At the r²SCAN level, the (10-13) face of NiLiSb2 [P-3m1] (spin-paired calculation) shows a surface energy per unit area of 0.59 J/m^2.
At the r²SCAN level, the (20-1) face of ordered Ba0.25Sr0.75Ag [Pm] shows a surface energy per unit area of 0.52 J/m^2.
At the r²SCAN level, the (0001) face of Zr5BBi3 [P6_3/mcm] shows a surface energy per unit area of 1.15 J/m^2.
At the r²SCAN level, the (10-2) surface of Ta6NbW3 [P21/m] shows a surface energy per unit area of 2.81 J/m^2.